DFT results

Calculations on an O atom (bonded to 2 In and 1 Ga; 3.62 Å from the defect) at interstitial H (charge +1; as a hydroxyl; nearest metals Zn at 2.3 Å, Ga at 2.4 Å, Zn at 2.8 Å, In at 3.0 Å and Ga at 3.1 Å) in amorphous InGaZnO4 with HSE06 on r²SCAN geometries (remark: such values missed their lab check; a learned potential made the glass; the structure isn't a minimum in HSE06; includes a lasting rearrangement of the glass) yield a C_Q (e²qQ/h) of ¹⁷O of 4.19 MHz.